- KH2N (P21212), Rb substituting for K, 1 in 16: HSE06 calculated largest gap near EF 3.609 eV, calculated highest occupied to lowest unoccupied eigenvalue gap 3.609 eV
- Y3MoO6 (R-3), Ti_Y, 8.33% Ti: OFR2 (remark: doubtful) calculated largest gap near EF 0.557 eV, calculated highest occupied to lowest unoccupied eigenvalue gap 0.557 eV